Simulation summary

DFT-r2SCAN run on inverse Heusler Mn2CoSi finished: stiffness coefficient c11 = 291 GPa, stiffness coefficient c12 = 106 GPa, stiffness coefficient c44 = 137 GPa
DFT-r2SCAN run on NiAuF [Cmc2_1] finished: stiffness coefficient c11 = 162 GPa, stiffness coefficient c12 = 70.1 GPa, stiffness coefficient c13 = 46.5 GPa, stiffness coefficient c22 = 134 GPa, stiffness coefficient c23 = 52.7 GPa, stiffness coefficient c33 = 115 GPa
DFT-r2SCAN run on Ti3MoC4 [I4/mmm] finished: stiffness coefficient c11 = 615 GPa, stiffness coefficient c12 = 134 GPa, stiffness coefficient c13 = 130 GPa, stiffness coefficient c33 = 596 GPa, stiffness coefficient c44 = 201 GPa, stiffness coefficient c66 = 204 GPa
DFT-r2SCAN run on LaYNiPd [Amm2] finished: stiffness coefficient c11 = 99.4 GPa, stiffness coefficient c12 = 63.2 GPa, stiffness coefficient c13 = 69.2 GPa, stiffness coefficient c22 = 95.6 GPa, stiffness coefficient c23 = 57.4 GPa, stiffness coefficient c33 = 100 GPa
r2SCAN+rVV10 run on MnTeS2 [P2/m] finished: stiffness coefficient c11 = 99.9 GPa, stiffness coefficient c12 = 13.5 GPa, stiffness coefficient c13 = 16.0 GPa, stiffness coefficient c22 = 87.6 GPa, stiffness coefficient c23 = 5.6 GPa, stiffness coefficient c33 = 23.7 GPa
DFT-r2SCAN run on Hf2Co2Al [Immm] finished: stiffness coefficient c11 = 241 GPa, stiffness coefficient c12 = 108 GPa, stiffness coefficient c13 = 138 GPa, stiffness coefficient c22 = 299 GPa, stiffness coefficient c23 = 71.5 GPa, stiffness coefficient c33 = 250 GPa
DFT-r2SCAN run on Nb3CuAl3Si2 [P-62m] finished: stiffness coefficient c11 = 271 GPa, stiffness coefficient c12 = 130 GPa, stiffness coefficient c13 = 124 GPa, stiffness coefficient c33 = 260 GPa, stiffness coefficient c44 = 109 GPa
DFT-r2SCAN run on V2Rh3Ir3 [Amm2] finished: stiffness coefficient c11 = 609 GPa, stiffness coefficient c12 = 179 GPa, stiffness coefficient c13 = 179 GPa, stiffness coefficient c22 = 570 GPa, stiffness coefficient c23 = 186 GPa, stiffness coefficient c33 = 563 GPa